DFT results

KMn₃O₆ (P2₁/m)
functional: r2SCAN
ΔEf: -2.08 eV atom⁻¹

Nb₂CrB₆ (P6/mmm)
functional: r2SCAN
ΔEf: -0.63 eV atom⁻¹

beta-Mg2P2O7 (C2/m)
functional: PBE
ΔEf: -2.52 eV atom⁻¹

BaNi₃O₄ (C2/c)
functional: r²SCAN+U
ΔEf: -1.44 eV atom⁻¹

LiCa₂LuO₄ (Fmm2)
functional: r2SCAN
ΔEf: -3.17 eV atom⁻¹

Ba₂Pd₃O₄Cl₂ (I4/mmm)
functional: r2SCAN
ΔEf: -1.54 eV atom⁻¹

Li₂MnAlN₄ (Pc)
functional: r2SCAN
ΔEf: -0.55 eV atom⁻¹

Sc4IrPt6Ga6 (Im-3m)
functional: r2SCAN
ΔEf: -1.07 eV atom⁻¹

Tl₂WSe₄ (Pnma)
functional: r²SCAN+rVV10
ΔEf: -0.43 eV atom⁻¹

Cs2FeF5 (P4/mmm)
functional: r²SCAN+U
ΔEf: -2.91 eV atom⁻¹

Li₃GeVO₅ (C2/m)
functional: r²SCAN+U+rVV10
ΔEf: -2.28 eV atom⁻¹

Nb₂CN (R3̄m)
functional: r2SCAN
ΔEf: -0.93 eV atom⁻¹

indium monoselenide (I4̄2d)
functional: vdW-DF3-opt2
ΔEf: -0.38 eV atom⁻¹
experiment: InSe (phase not stated): formation enthalpy = -28 kcal/mol (298 K)

SrMn₄O₈ (I4/m)
functional: r²SCAN+U
ΔEf: -2.13 eV atom⁻¹

MgH(BH₄) (F222)
functional: r2SCAN
ΔEf: -0.20 eV atom⁻¹

Sc₂AgAl₃ (P6₃/mmc)
functional: r2SCAN
ΔEf: -0.47 eV atom⁻¹